amorphous InGaZnO4 of low density (4.75 g/cm³), O atom (bonded to 1 In and 2 Ga at 1.82 to 2.10 Å) (the higher in coupling of 2 such), defect-free, quenched sample 4 by r2SCAN meta-GGA (remark: such values missed their lab check; a learned potential made the glass) => ¹⁷O quadrupole coupling C_Q (eQV_zz/h) 5.47 MHz, EFG asymmetry parameter η 0.14